Simulation summary

According to transition-state theory on HSE06-D3(BJ)//r2SCAN+rVV10 with a ωB97M-V cluster correction, the reaction O-Si(OEt)3* + H2 → O-SiH(OEt)2* + EtOH (co-reactant's ligand exchange; following O-H* + Si(OEt)4 → O-Si(OEt)3* + EtOH; the grafted Si is bonded to one O of the surface) on α-cristobalite SiO2(101) with 4.9 single silanols per nm² (1.63 nm² cell) (remark: r2SCAN+rVV10 missed its lab check on barriers) has a log10 of the reaction rate per free site (s⁻¹) from the gas phase at 1 Torr and 100 °C of -25.8, a log10 of the reaction rate per free site (s⁻¹) from the gas phase at 1 Torr and 200 °C of -19.6, a log10 of the reaction rate per free site (s⁻¹) from the gas phase at 1 Torr and 300 °C of -15.5 and a log10 of the reaction rate per free site (s⁻¹) from the gas phase at 1 Torr and 400 °C of -12.6.

According to transition-state theory on HSE06-D3(BJ)//r2SCAN+rVV10 with a ωB97M-V cluster correction, the etch step (*Ge)2(*GeF)GeF + MeOH(g) → (*Ge)2(*GeF)Ge(OCH3) + HF(g) (MeOH replacing F) on germanium (100) surface in the 2×1 reconstruction with one fluorine atom at each end of every dimer (1.28 nm² supercell) (remark: r2SCAN+rVV10 missed its lab check on barriers; the products lie above the transition state) has a log10 of the reaction rate per free site in s⁻¹ from the gas phase at 1 Torr and 25 °C of 4.2, a log10 of the reaction rate per free site in s⁻¹ from the gas phase at 1 Torr and 250 °C of 2.9, a log10 of the reaction rate per free site in s⁻¹ from the gas phase at 1 Torr and 600 °C of 2.4, a log10 k (k in s⁻¹, reaction from the adsorbed state, 25 °C) of 4.6, a log10 k (k in s⁻¹, reaction from the adsorbed state, 250 °C) of 7.8 and a log10 k (k in s⁻¹, reaction from the adsorbed state, 600 °C) of 9.5.

At the transition-state theory on rev-vdW-DF2//r2SCAN+rVV10 level, the etch step Br2(g) → Br (on a further Si) + Br (on a further Si), with the surface's Si-Si parted (the first reaction of Br2 near the Si-Si back bond of (*Si)SiF3; once the site has reacted with 2 F2) on Si(100)-(2×1), with one F on each dimer atom (1.18 nm² cell) (remark: r2SCAN+rVV10 missed its lab check on barriers; another bond may react more easily) shows a log10 of the reaction rate per free site in s⁻¹ from the gas phase at 1 Torr and 25 °C of -2.0, a log10 of the reaction rate per free site in s⁻¹ from the gas phase at 1 Torr and 250 °C of -0.4, a log10 of the reaction rate per free site in s⁻¹ from the gas phase at 1 Torr and 600 °C of 0.7, a log10 k (k in s⁻¹, reaction from the adsorbed state, 25 °C) of 4.9, a log10 k (k in s⁻¹, reaction from the adsorbed state, 250 °C) of 7.9 and a log10 k (k in s⁻¹, reaction from the adsorbed state, 600 °C) of 9.5.

At the transition-state theory on RPBE//r2SCAN+rVV10 level, the etch step (*N)SnF3 + HCl(g) → *NH + SnClF3(g) (HCl breaking the last Sn-N back bond; once the site has reacted with 2 HF; Sn in place of the reacting Si atom; the site also has a dative bond to *NH; the site also has a dative bond to *NH2) on (0001) surface of β-Si$_3$N$_4$ terminated by NH$_2$ (6.0 nm⁻²) and NH (6.0 nm⁻²) (1.50 nm² supercell) (remark: r2SCAN+rVV10 missed its lab check on barriers; a higher saddle may lie on the way; the saddle covers only a later part of the step) shows a log10 of the reaction rate per free site in s⁻¹ from the gas phase at 1 Torr and 250 °C of -6.4 and a log10 of the reaction rate per free site in s⁻¹ from the gas phase at 1 Torr and 600 °C of -3.0.